Simulation summary

the tetragonal P42/nmc phase of HfO2 with Al (12.5% of cation sites) and Ge (6.25% of cation sites), charge-balanced by vacancies on 3.12% of the O sublattice (stress-free, Hf26Al4Ge2O62 SQS supercell, one configuration) was studied in HSE (remark: the same calculation in r2SCAN+rVV10 missed its lab check; the tetragonal cell is distorted, and is tetragonal only on average), where its average low-frequency dielectric constant at constant strain equals 22.0, its smallest principal static relative permittivity, strain-clamped equals 18.3, its intermediate principal low-frequency dielectric constant at constant strain, ionic plus electronic equals 22.1 and its ε_max^S (static, largest principal value) equals 25.5.